Calculated properties

[r²SCAN on HSE06 geometries] α-Al2O3, Mg replacing Al adjacent to Si replacing Al, charge +1, spin 1/2, about C1 symmetry, nucleus: Al with 6 O at 1.83 to 2.05 Å, 2.05 Å from the atom with the most spin (remark: the isotropic part lacks core polarization): ²⁷Al isotropic hyperfine coupling constant = -8.58 MHz, b(²⁷Al) = (A∥ − A_iso)/2 = 0.58 MHz